## TiN [Fm-3m], cleavage through a sheet of Ir on Ti sites in the (100) plane, 2.79 Ir per nm² or 1 per 4 primitive cells of the plane, neutral cell, cut between atomic planes 2.12 Å apart, with Ti and N outermost on both sides
DFT-r2SCAN results
remark: not checked against measurements
change in rigid work of separation per Ir atom relative to the pure crystal: -1.33 eV
maximum traction under rigid separation: 29.0 GPa
relative change in peak traction with respect to the pure crystal: -9.4 %